{"formula": "Sc4Rh2ZnGa", "sg": "R-3m, rhombohedral", "xc": "r2SCAN", "R(450 nm) [%]": 39, "R(550 nm) [%]": 28, "R(633 nm) [%]": 37, "R(650 nm) [%]": 40}